DFT results

- zirconium titanium nitride ZrTi3N4 (C2/m): RPBE average DOS within approximately ±0.4 eV of the Fermi level 0.407 states/eV per atom
- beta-InGaO3: DFT (PBEsol) a-axis lattice constant 13.00 angstrom, unit-cell edge length b 3.233 angstrom, c-axis lattice parameter 6.020 angstrom, mass density 6.237 g/cc, average nearest-neighbor distance 1.903 angstrom, conventional unit-cell parameter β 101.8 deg
- NbMoS3Se (P3m1), Br substituting for Se, 1 in 4: MACE-MPA-0 (machine-learned potential) (remark: doubtful: it includes the strain energy of another functional's geometry) energy of substitution -0.03 eV
- Zn2SSe (11-20) surface (R3m), 3.9 Å film: DFT-LDA ionization energy 5.93 eV
- palladium nickel silicide PdNiSi4 (R-3m): DFT (PBEsol) average DOS within approximately ±0.2 eV of the Fermi level 0.339 states/eV per atom
- Co (111) surface (Fm-3m), 10.0 Å film: DFT-LDA (remark: doubtful: it includes the strain energy of another functional's geometry) E_surf 2.98 J m-2; vs measured: Co (Fm-3m): mean surface energy 2.282 J/m² (high temperature, near melting point)
- HfTaCN (P1), neutral tantalum vacancy (site 2 of 3), 24-atom cell: DFT (PBEsol) average DOS within approximately ±0.4 eV of the Fermi level 0.292 states/eV per atom
- B1 ZnO (001) surface, 4.3 Å film: HSE06@PBE ionization energy 6.61 eV; vs measured: ZnO (P63mc): ionisation energy 7.82 eV (photothreshold)
- InGaPAs (P3m1), neutral arsenic vacancy (next to 3 Ga and 1 In), 32-atom cell, from the pure elements: DFT (PBE) defect formation enthalpy ΔHf 2.72 eV
- silver fluoride Ag2F (P-3m1), boron on the fluorine site, 1 in 9: WC (remark: doubtful: it includes the strain energy of another functional's geometry) energy of substitution 5.08 eV
- CuAl4 intermetallic, slab model of the (001) surface, about 12 Å thick ({311} on the underlying cubic axes), with In for the outermost Al: DFT (PBE) average DOS within approximately ±0.2 eV of the Fermi level 0.461 states/eV per atom
- Ga2AlP2As (P3m1): PET-OMat-S (machine-learned potential) compression modulus 72 GPa
- SbNbSe4, lead on the antimony site in a sheet, under +3% of biaxial strain in its plane, 25% Pb: DFT (PBE) workfunction 5.53 eV
- Si3SnC2 (P321): GLLB-SC hole eff. mass (directional harmonic avg.) 0.330 mₑ
- ScGe2SbTe5 (P3m1), In substituting for Ge (site 1 of 2), 1 in 8: DFT-LDA (remark: doubtful: it includes the strain energy of another functional's geometry) energy of substitution -0.24 eV
- platinum nickel silicide PtNiSi2 (Pmn2_1), (100)-oriented surface, 10.5 Å film: DFT (PBEsol) average DOS within approximately ±0.2 eV of the Fermi level 0.354 states/eV per atom
- GeSi4C (P3m1), (11-20) surface, 7.2 Å film: DFT (PBEsol) E_surf 0.93 J m-2
- NbSSe (P-6m2), neutral S-on-Se antisite, 24-atom cell: rev-vdW-DF2 (remark: doubtful) average DOS within approximately ±0.4 eV of the Fermi level 0.693 states/eV per atom
- Sn2S3Se (Cm), 2D sheet, 1 layer: r2SCAN+D3(BJ) (remark: doubtful) electron affinity (EA) 5.13 eV
- LaAu (Pm-3m): DFT (PBEsol) average DOS within approximately ±0.2 eV of the Fermi level 0.912 states/eV per atom, average Fermi velocity 5.798 10⁵ m/s
- Ge5SiAsP5 (Cm): PBE+D3(BJ) lowest zone-centre optic mode frequency (negative when imaginary) 73.93 cm⁻¹
- HfNi2Si2 (I4/mmm), (100) surface, 3.7 Å film: DFT (PBEsol) workfunction 4.49 eV
- Mg3ZnSnSiO8 (R3m): r2SCAN+D3(BJ)-ATM average electronic part of the relative permittivity 3.391, static refractive index n(0) averaged over directions 1.841, optical anisotropy Δn (ne − no) -0.028
- NbSi3C4 (11-20) surface (R3m), 4.7 Å film: r2SCAN meta-GGA E_surf 2.43 J m-2